DFT results

HSE06 ΔSCF on r2SCAN+rVV10 geometries predicts that an Al atom (in C2H6Al; bonded to 2 C, and to F and O of the surface) of reacted AlMe2Cl (split into C2H6Al (on F, O and Zn) and Cl (on Zn)) on wurtzite ZnO(10-10) face after fluorination to 11.9 F atoms per nm² (adsorbed at a surface density of 0.75 × 10¹⁴ per cm²) (remark: not checked against measurements; the surface is metastable, as it has a lower form; other products may be lower) has an Al 2p3/2 core-level shift (CLS) referenced to Al coordinated by 2 C and Cl in the free AlMe2Cl molecule of -0.38 eV.